{"formula": "hydrogen-containing Σ = 5 (001) twist boundary in face-centred cubic Ir", "case": "1.35 at/nm² of solute", "xc": "RPBE", "remark": "the same calculation in r2SCAN missed its lab check", "solute segregation energy from its most stable site in bulk Ir to the most favourable segregation site (negative for exothermic segregation) [eV]": -0.63}